DFT results

At the r²SCAN+rVV10 level, a shorted capacitor of polar (Pca21) Hf0.5Zr0.5O2 (001) between Mo(110) electrodes (8 cation planes thick, ordered alloy, bcc Mo strained to fit the film, abrupt single-domain model, polarization counted from cubic fluorite, with Sr in place of all the outermost cations and 1 O removed for each outermost cation at its top interface, polarized away from the top interface, at the interface that the polarization points toward) (remark: not checked against measurements; the film reconstructed here) shows an interfacial Zr–Mo contact density (Zr in the film, Mo in the electrode) of 13.9 per nm², a shortest Zr(film)–Mo(electrode) distance of 2.81 angstrom and an average length of interfacial contacts between Zr atoms of the film and Mo atoms of the electrode of 3.20 angstrom.